Simulation summary

rev-vdW-DF2 gives SiCH₂CHCH₂/CoSi₂(110) with mixed Co/Si termination a d(C_ads–Co_surf), shortest of 2.20 Å, a d(Si_ads–Co_surf), shortest of 2.52 Å, a minimum Si-Si bond length between adsorbate and surface of 2.58 Å, a d$_{max}$(C-H) within the adsorbate of 1.10 Å, a longest carbon-carbon bond length in the adsorbate of 1.51 Å and an intramolecular C–Si bond length of the adsorbed species of 1.91 Å.

r2SCAN+rVV10 predicts that the (11$\bar{2}$0) 180° domain wall in wurtzite Al$_{0.958}$Sc$_{0.042}$N (inversion domain boundary of armchair type, one random atomic arrangement on 240 sites, no configurational averaging) (remark: not checked against measurements) has a domain wall energy of 283 mJ/m² and a mean E$_b$ for domain wall motion by one step, wall kept flat of 294 mJ/m².

r2SCAN + spin-orbit coupling gives Ru (r2SCAN-optimized geometry) a product of bulk resistivity and electron mean free path for current along a, with constant mean free path of 5.19 ×10⁻¹⁶ Ω m², a ρ₀λ product along c (constant mean free path approximation) of 3.85 ×10⁻¹⁶ Ω m² and a ratio λ/⟨σ⟩ of mean free path to direction-averaged conductivity (constant λ) of 4.65 ×10⁻¹⁶ Ω m².

DFT-r2SCAN predicts that Al migration by the vacancy mechanism in zinc-blende GaAs in F-43m (path: the lowest for long-range travel, on Ga's site, paired with a vacancy of Ga, charge -3) has a migration barrier E$_m$ of 2.02 eV.

DFT-r2SCAN gives W substituting for Ti at the (011) twin boundary in C54 TiSi2 (most stable site, one solute atom per 1.13 nm², with a the shortest axis and c the longest) a smallest W-Si spacing around the W solute of 2.50 Å, a smallest W-Ti spacing around the W solute of 3.18 Å, a net atomic charge of the W solute (Bader) of 0.13 e and a Voronoi atomic volume of segregated W of 14.0 Å3.

r2SCAN+rVV10 gives tricarbonyl(trimethylenemethane)ruthenium adsorbed on a full inhibitor layer of aniline (bound by aniline + OH* → C6H6N* + H2O; 4.2 per nm²) on Cu2O(100) with 5.6 bridging OH per nm² (a model of copper's native oxide) (1.43 nm² cell) a nearest-neighbour distance from the molecule's O to inhibitor H of 2.63 Å, a height of the precursor's Ru relative to the undisturbed layer's topmost non-H atom of 2.7 Å and a net charge of the adsorbed molecule by Bader charge analysis of -0.02 e.

DFT-r2SCAN predicts that Cu at the coincidence-lattice interface between Rh(111) and Si-terminated 3C-SiC(111) (Γ = 1/0.75 atoms/nm², 4:3 interface supercell, twisted by 30°, SiC lattice strained 0.7% and 0.7%) (remark: not checked against measurements; an idealized interface, with no sites tried inside the SiC; the conductor would break within itself first) has a free-surface segregation energy of a solute from a substitutional site in bulk Rh to the Rh fracture surface (negative if bound) of -0.38 eV.

r2SCAN+rVV10 predicts that 6-atom nickel cluster on the (100) surface of copper (energetically preferred 3D or upright adsorption geometry) has a minimum intra-cluster Ni-Ni bond length of 2.30 Å, a distance to the nearest surface Cu atom of 2.34 Å, a Σq_Bader over the cluster atoms of -0.01 e, a cluster-projected net spin moment, Hirshfeld scheme of 5.2 μ_B and a cluster–support adhesion energy, E$_{adh}$ (gas-phase cluster fixed in the adsorbed geometry as reference, positive for binding) of 11.45 eV.

DFT-r2SCAN gives $\mathrm{Co_{i}}$ in Ge a Bader charge of the Co atom in charge state +1 of 0.37 e and a Bader charge of the Co atom in charge state 0 of 0.09 e.

transition-state theory on HSE06-D3(BJ)//r2SCAN+rVV10 gives the reaction SiHCl3(g) → SiHCl2* + Cl* (dissociative adsorption) at the two atoms of one dimer (bare Si and bare Si) on hydrogen-covered Si(001)-(2×1) surface, apart from the reaction site, with one carbon atom directly underneath that site (2.36 nm² simulation cell) (remark: r2SCAN+rVV10 missed its lab check on barriers) a log10 of the reaction rate per free site in s⁻¹ from the gas at 1 Torr and 400 °C of 4.2, a log10 of the reaction rate per free site in s⁻¹ from the gas at 1 Torr and 600 °C of 3.6, a log10 of the reaction rate per free site in s⁻¹ from the gas at 1 Torr and 800 °C of 3.2, a log10 of the reaction rate per free site in s⁻¹ from the gas at 1 Torr and 1000 °C of 3.0, a lg(k/s⁻¹), adsorbed state → TS, at 400 °C of 11.2 and a lg(k/s⁻¹), adsorbed state → TS, at 600 °C of 11.3.

r2SCAN+rVV10 predicts that CF3COOH adsorbed on dried amorphous SiO2, with strained, exposed Si and 1.4 free OH per nm² (coverage 0.69 per nm², intact) (remark: one small patch, and a learned potential made the glass; the surface is metastable, as it has a lower form; at best metastable, as a reacted form is lower in r2SCAN+rVV10) has a surface preparation energy (distortion to the adsorption geometry) of 1.04 eV, an energy cost of distorting the adsorbate from its free geometry to its adsorbed geometry of 0.44 eV, an E$_{int}$ between the deformed adsorbate and surface of -2.52 eV and a nonlocal dispersion contribution to the adsorption energy of -0.24 eV.

r2SCAN+rVV10 predicts that Al(NMe2)3 adsorbed on hydroxylated anatase TiO2(001), with 4.7 terminal OH per nm² (0.78 intact molecules per nm²) (remark: the real surface's reconstruction is left out; at best metastable, as a reacted form is lower in r2SCAN+rVV10) has a surface preparation energy (distortion to the adsorption geometry) of 1.91 eV, an energy cost of distorting the adsorbate from its free geometry to its adsorbed geometry of 1.89 eV, an E$_{int}$ between the deformed adsorbate and surface of -5.93 eV and a nonlocal dispersion contribution to the adsorption energy of -0.87 eV.